DFT results

| Formula | Space group | Method | Result |
|---|---|---|---|
| monoclinic Sn3Nb2Sc4N3 | C2/c, #15 | r²SCAN | N(EF) with SOC 0.37 per eV per atom |
| trigonal titanium(II) bromide (TiBr2) | P-3m1, #164 | r2SCAN+U+rVV10 | in-plane electron effective mass m*ab 3.2 m0 |
| tetragonal GeOSe | P-4, #81 | r²SCAN | in-plane electron effective mass m*ab 0.39 m0; electron effective mass along the c axis 0.44 m0 |
| trigonal Al8La3Ca | P3m1, #156 | r²SCAN | unscreened free-electron (Drude) plasma energy 3.02 eV; lowest plasmon energy 13.08 eV; −ε1/ε2 at 633 nm 0.15; solar absorptance of an opaque sample 36 %; VLT (10 nm film) 16 %; energy width ΔE of the hyperbolic window 0.00 eV |